Task: estimate the r²SCAN+rVV10 result for In3AsP2 (No. 9).
Answer: cell volume per atom 26.3 Å3/atom

Q: What does DFT-r2SCAN give for orthorhombic perovskite GdGaO3?
A: The E_form is -2.94 eV per atom.

Q: What does r²SCAN+U give for La2NiRhO6 (No. 14)?
A: The cell volume per atom is 12.3 Å3/atom.

Task: estimate the r²SCAN+rVV10 result for NaB3H8 (No. 31).
Answer: bulk elastic modulus 19 GPa